Computed values

Q: What does PBEsol ΔSCF on r2SCAN+rVV10 geometries give for a Ta atom (in C8H24N4Ta; bonded to 4 N, and to 3 O of the surface) of the adsorbed product of the step O-H* + Ta(NMe2)5 → O-Ta(NMe2)4* + HNMe2 on surface-hydroxylated m-HfO2(001) (7.6 OH_br/nm²) (coverage 0.95 × 10¹⁴ cm⁻²) (remark: its lab check passed, but had no case like this; its calibration, in a metal, may not carry over; the product may have lower forms; less sure for a transition metal in a compound)?
A: The Ta 4f7/2 BE (vs. E_vac of the adsorbate-free surface, one-point calibration to experiment) is 29.89 eV.

Q: What does PBEsol ΔSCF on r2SCAN+rVV10 geometries give for a surface Ta atom (bonded to 5 N, and to N of the adsorbate; 0.6 Å below the adsorbate-free surface's top heavy atom) beside intact adsorbed NMe3 on structurally distorted (100)-oriented cubic TaN with a bare surface (coverage 0.65 × 10¹⁴ cm⁻²) (remark: its lab check passed, but had no case like this; the thin slab distorts; the surface is metastable, as it has a lower form; the slab is probably too thin, so it may be 0.4 eV off; its calibration, in a metal, may not carry over)?
A: The Ta 4f7/2 core-level binding energy relative to EF (calibrated against one experimental peak) is 23.76 eV.

Task: estimate the r2SCAN ΔSCF on r2SCAN+rVV10 geometries result for a surface Ta atom (bonded to 10 Ta, and to O of the adsorbate; 0.1 Å above the adsorbate-free surface's top heavy atom; Ta-Ta 2.76 to 3.51 Å, Ta-adsorbate O 2.44 Å) beside intact adsorbed hexafluoroacetylacetone (enol) on bare Ta(110) slab (coverage 0.81 × 10¹⁴ cm⁻²) (remark: its lab check passed, but had no case like this).
Answer: Ta 4f7/2 core-level binding energy relative to EF (calibrated against one experimental peak) 22.06 eV, XPS chemical shift of Ta 4f7/2 from the substrate component 0.50 eV, ΔBE_initial(Ta 4f7/2) vs. substrate peak 0.62 eV and final-state (screening) contribution to the Ta 4f7/2 binding energy shift from the substrate line -0.12 eV